(010) Rh6ZrSc5 surface [Cmmm], slab thickness = 20.2 Å by HSE06 hybrid DFT -> calculated E_gap 0.0 eV
EuB3O6 [C2/c], neutral B vacancy (4-fold site), 40-atom cell by DFT (PBEsol) -> density of states within about 0.4 eV of the Fermi energy 0.778 states/eV per atom, spin polarization near EF 91.96 %, total spin magnetic moment of the cell 21 Bohr magnetons, largest local magnetic moment (spin contribution) 6.080 Bohr magnetons
Pt5Mo3 [Cmmm] by HSE06 hybrid DFT -> calculated E_gap 0.0 eV
(100) WYN3 surface [Ama2], slab thickness = 7.5 Å by TM (remark: doubtful: it includes the strain energy of another functional's geometry) -> surface formation energy 1.5 J m⁻²
Ti4BaO6 [P4/mmm], neutral oxygen vacancy (V_{O}) (4-fold site), 33-atom cell, μi = μi(pure element) by SevenNet-0 (machine-learned potential) -> E_f 5.5 eV
RaMnTeO6 [P312], neutral Ra interstitial, 27-atom cell by HLE16 -> total spin magnetic moment of the cell 10.93 Bohr magnetons, largest local magnetic moment (spin contribution) 3.712 Bohr magnetons
Zr3Hf [Pmm2], neutral antisite zirconium on the hafnium sublattice (Zr_{Hf}), 32-atom host supercell by r2SCAN meta-GGA -> density of states within about 0.4 eV of the Fermi energy 0.977 states/eV per atom
PtCuAl6 [Pmmm], neutral Al vacancy (site 2 of 3), 32-atom cell by HSE06 hybrid DFT -> density of states within about 0.4 eV of the Fermi energy 0.328 states/eV per atom